DFT results

[r2SCAN] Ag3ZnGa6 (space group P-3m1): volume = 16.9 Å³/atom
[r2SCAN] EuRhSi3 (space group I4mm, tetragonal): bulk modulus = 114 GPa